Calculated properties

[transition-state theory on optB88-vdW//r2SCAN+rVV10] α-cristobalite SiO2(101) with 4.9 Q³ silanols per nm², reaction O-H* + Hf(MeCp)2Me(OMe) → O-Hf(MeCp)2(OMe)* + CH4 (Hf(MeCp)2Me(OMe) = methoxo(methyl)bis(methylcyclopentadienyl)hafnium), 1.63 nm² slab cell, gas phase at 10 Pa (remark: r2SCAN+rVV10 missed its lab check on sticking probabilities; an upper limit; with estimated vibrations): log10 of the net rate per site in s⁻¹, ignoring competing reactions (150 °C) = -0.3, log10 of the net rate per site in s⁻¹, ignoring competing reactions (250 °C) = -1.1, log10 of the net rate per site in s⁻¹, ignoring competing reactions (350 °C) = -1.7, log10 of the net rate per site in s⁻¹, ignoring competing reactions (450 °C) = -2.1
[transition-state theory on HSE06-D3(BJ)//r2SCAN+rVV10] amorphous Al2O3 with 7.2 OH per nm², reaction O-H* + MoCl5 → O-MoCl4* + HCl at a full inhibitor layer of 1,2-ethanedithiol (bound by ethanedithiol + OH* → C2H5S2* + H2O; 2.7 per nm²), 1.11 nm² cell, gas at 10 Pa (remark: not checked against measurements; an unconfirmed saddle; one patch of a glass that a learned potential made; the separated products may be too high; the slab has a lower form; with estimated vibrations): log10 of the net rate per site in s⁻¹, ignoring competing reactions (250 °C) = -6.4, log10 of the net rate per site in s⁻¹, ignoring competing reactions (400 °C) = -5.5, log10 of the net rate per site in s⁻¹, ignoring competing reactions (550 °C) = -4.9
[transition-state theory on ωB97M-V//r2SCAN+rVV10] (0001) facet of hexagonal La2O3 bearing 10.0 hydroxyl (OH) groups per square nanometer, reaction [C4H9S]* + HfCl4 → Cl* + [C4H9S]HfCl3 at a full inhibitor layer of butanethiol (bound by BuSH + OH* → C4H9S* + H2O; 5.8 per nm²), less one molecule per cell,, 1.20 nm² slab cell, gas phase at 10 Pa (remark: not checked against measurements; from a constrained structure, not a true saddle; other bonds change too; the slab has a lower form; the surface has many forms, and lower ones may exist; the true top may be higher; with estimated vibrations): log10 of the net rate per site in s⁻¹, ignoring competing reactions (150 °C) = -5.0, log10 of the net rate per site in s⁻¹, ignoring competing reactions (250 °C) = -4.6, log10 of the net rate per site in s⁻¹, ignoring competing reactions (350 °C) = -4.2
[transition-state theory on r2SCAN+rVV10] wurtzite-structure (B4) CoO(0001) with 5.7 bridging OH per nm², standing in for the native oxide of cobalt, reaction O-[C6H11]* + Hf(NMe2)4 → O-Hf(NMe2)3* + [C6H11]NMe2* (Hf(NMe2)4 = tetrakis(dimethylamido)hafnium) at a full inhibitor layer of 3-hexyne (bound by hexyne + H* → C6H11*; 2.8 per nm²), 1.40 nm² slab cell, gas phase at 10 Pa (remark: not checked against measurements; from a constrained structure, not a true saddle; other bonds change too; the final products' energy is unknown; with estimated vibrations): log10 of the net rate per site in s⁻¹, ignoring competing reactions (150 °C) = -43.7, log10 of the net rate per site in s⁻¹, ignoring competing reactions (250 °C) = -36.4, log10 of the net rate per site in s⁻¹, ignoring competing reactions (350 °C) = -31.4
[transition-state theory on optB88-vdW//r2SCAN+rVV10] amorphous HfO2 slab terminated by 6.7 F per nm², reaction HfCp(NMe2)3 → Hf(C5H5)(NMe2)2* + NMe2* (HfCp(NMe2)3 = (cyclopentadienyl)tris(dimethylamido)hafnium), 1.19 nm² slab cell, gas phase at 10 Pa (remark: r2SCAN+rVV10 missed its lab check on sticking probabilities; a higher saddle may lie on the way; no saddle was found; one patch of a glass that a learned potential made; the product can fall back, so it assumes a further step that takes 1 s; the slab has a lower form): log10 of the net rate per site in s⁻¹, ignoring competing reactions (150 °C) = 4.1, log10 of the net rate per site in s⁻¹, ignoring competing reactions (250 °C) = 4.0, log10 of the net rate per site in s⁻¹, ignoring competing reactions (350 °C) = 1.6, log10 of the net rate per site in s⁻¹, ignoring competing reactions (450 °C) = -1.0
[transition-state theory on HSE06-D3(BJ)//r2SCAN+rVV10] β-Si3N4(0001) with 6.0 Si-H and 6.0 NH per nm², reaction Ru(dmbd)(CO)3 → Ru(dmbd)(CO)2* + CO (Ru(dmbd)(CO)3 = tricarbonyl(2,3-dimethylbutadiene)ruthenium), 1.50 nm² cell, gas at 10 Pa (remark: r2SCAN+rVV10 missed its lab check on sticking probabilities): log10 of the net rate per site in s⁻¹, ignoring competing reactions (150 °C) = -17.3, log10 of the net rate per site in s⁻¹, ignoring competing reactions (250 °C) = -14.0, log10 of the net rate per site in s⁻¹, ignoring competing reactions (350 °C) = -11.7, log10 of the net rate per site in s⁻¹, ignoring competing reactions (450 °C) = -10.1
[transition-state theory on rev-vdW-DF2//r2SCAN+rVV10] Cu2O(100) with 5.6 bridging OH per nm² (a model of copper's native oxide), carrying the product of CoCp(CO)2 → C7H4CoO2* + H* (by C-H scission), reaction Co(CO)2(C5H4)* + H2 → Co(CO)(C5H4)(H2)* + CO (with the co-reactant's H-H bond parted), 1.43 nm² slab cell, gas phase at 10 Pa (remark: not checked against measurements; a higher saddle may lie on the way; a spin crossing wasn't calculated; an approximate top, which may be no true saddle; its electronic state is in doubt; the precursor's own reaction is doubtful; with estimated vibrations): log10 of the net rate per site in s⁻¹, ignoring competing reactions (150 °C) = -21.9, log10 of the net rate per site in s⁻¹, ignoring competing reactions (250 °C) = -17.0, log10 of the net rate per site in s⁻¹, ignoring competing reactions (350 °C) = -13.6, log10 of the net rate per site in s⁻¹, ignoring competing reactions (450 °C) = -11.2
[transition-state theory on r2SCAN+rVV10] clean Mo(110) surface, reaction Mo(PhEt)2 → Mo(PhEt)* + PhEt* (Mo(PhEt)2 = bis(ethylbenzene)molybdenum) at a full inhibitor layer of acetylacetone (enol) (bound by Hacac → C5H7O2* + ½ H2; 3.3 per nm²), less one molecule per cell,, 1.54 nm² slab cell, gas phase at 10 Pa (remark: not checked against measurements; a by-product's leaving isn't counted; a spectator ligand has slipped on or left its metal; from a constrained structure, not a true saddle; other bonds change too; the top may be a constrained point on the way into the layer; with estimated vibrations): log10 of the net rate per site in s⁻¹, ignoring competing reactions (150 °C) = -24.1, log10 of the net rate per site in s⁻¹, ignoring competing reactions (250 °C) = -20.0, log10 of the net rate per site in s⁻¹, ignoring competing reactions (350 °C) = -17.1